Simulation summary

CVMo (P2/m); DFT-LDA (remark: doubtful: it includes the strain energy of another functional's geometry); mixing enthalpy with respect to P-3m1 CV2 and P-3m1 CMo2 -27.52 meV/atom
C4VMo7 (P3m1); RPA@r²SCAN; mixing enthalpy with respect to P-3m1 CV2 and P-3m1 CMo2 -5.337 meV/atom